Formula	Symmetry	Case	Method	Remark	Defect formation energy [eV]
rhombohedral KOsF6 (potassium hexafluoroosmate(V))	R-3	neutral missing F atom, 24 atoms per supercell, pure elements as reference	DFT-LDA	doubtful: it includes the strain energy of another functional's geometry	4.78